Computed values

Q: What does r2SCAN+rVV10 give for alpha-PdCl2 (Pnnm)?
A: The magnetic moment per atom is 0.0 μB/atom.

Q: What does r2SCAN, from the optical spectrum give for BaPtSb (P-6m2)?
A: The Drude plasma energy ħω_p is 4.28 eV.

Task: estimate the r²SCAN result for alpha-vanadium(V) oxide.
Answer: heat of formation -2.5 eV per atom
In the lab, it shows a formation enthalpy of -1551 kJ/mol (orthorhombic, 298 K).

Task: estimate the HSE result for LuAgMgS3 (P3m1).
Answer: calculated minimum direct band gap 2.21 eV

Q: What does r2SCAN+rVV10 give for KGeBrF2 (P2_1)?
A: The magnetic moment per atom is 0.0 μB/atom.

Q: What does r2SCAN+rVV10 give for CrTeI (I41md)?
A: The volume is 29 Å³ per atom.

Task: estimate the r2SCAN+rVV10 result for IrAsSe (Pmn2_1).
Answer: heat of formation -0.6 eV per atom

Task: estimate the r²SCAN result for YMg2S3 (C2/m).
Answer: magnetic moment per atom 0.0 μB/atom